Simulation summary

tetragonal W3MoO12 (P4/mmm), +1% biaxial strain in the (001) plane by PBEsol -> strain normal to the (001) plane -0.143 %